Simulation summary

Crystal  Space group  Theory  Result  experiment
LaPrNd2O4Se3  Amm2  r2SCAN  volume 20 Å³ per atom  -
YCu$_2$Si$_2$  P4/nmm  r2SCAN  absorption of a small sphere in water (400 to 700 nm) 14 μm²/μm³; absorption of a small sphere in water (700 to 1350 nm) 6.8 μm²/μm³  -
LiNd4Ge4  Pnma  r2SCAN  nearest neighbours (Ge–Ge) 2.53 Å; nearest neighbours (Li–Ge) 2.79 Å; nearest neighbours (Nd–Ge) 2.97 Å  -
AgAuSn  R$\bar{3}$m  r2SCAN  colour CIELAB (L*) 80; colour CIELAB (a*) 5; colour CIELAB (b*) 2; colour CIELAB (C*) 5  -
Ni$_{12}$GeSb$_3$  P4/mmm  r2SCAN  states at the Fermi level 0.77 per eV per atom  -
VSnSb  Fmmm  r2SCAN  mean Bader charge (V) 0.73 e; mean Bader charge (Sn) -0.23 e; mean Bader charge (Sb) -0.49 e  -
CaIn2S4  Cccm  r2SCAN  r2SCAN gap without the coupling 2.61 eV  CaIn2S4 (Fd-3m): optical gap = 2.03 eV (powder, direct, hydrothermal microspheres, UV-Vis DRS Tauc plot)
CsKMoSe$_4$  P2$_1$/m  r2SCAN+rVV10  electron effective mass 2.10 electron masses  -
Ni(NH$_3$)$_4$(SCN)$_2$  C2/m  r2SCAN+rVV10  field gradient Vzz (S) 22.0 ×10²¹ V/m²; field gradient's asymmetry (S) 0.04; quadrupole coupling size (S) 36.9 MHz; highest NQR line (S) 18.5 MHz  -
CaIn$_4$Se$_7$  Pmn2$_1$  r2SCAN+rVV10  volume 31 Å³ per atom  -
KLi$_6$WO$_6$  R$\bar{3}$m  r2SCAN+U  site moments (W) 0.48 μB  -
MgZn2SeO6  C2/c  r2SCAN shifted to the HSE06 gap  onset of direct absorption at 1 per μm 3.57 eV; calculated onset above band gap 0.07 eV; onset of direct absorption at 10 per μm 4.27 eV; direct absorption at 589 nm 0.00 per μm; efficiency of an ideal solar cell 0.5 μm thick by direct absorption 0.9 %  -